First-principles data

Task: estimate the r2SCAN result for SrCoAl₆ [P4/mmm, no. 123].
Answer: formation energy from the elements -0.24 eV/atom

Q: What does r2SCAN give for CaPb(CO₃)₂ [R3̄, no. 148]?
A: The formation energy from the elements is -1.95 eV/atom.